| Formula | Symmetry | System | Method | Mean atomic volume [A^3/atom] |
|---|---|---|---|---|
| tetragonal Sr<sub>2</sub>ScPt<sub>4</sub>Ga<sub>3</sub> | #115 | - | DFT-r2SCAN | 20.3 |
| tetragonal Y<sub>2</sub>OsPt<sub>3</sub>Si<sub>4</sub> | #115 | (001) in-plane biaxial strain of +2.4% | PET-OMat-S (machine-learned potential) | 17.5 |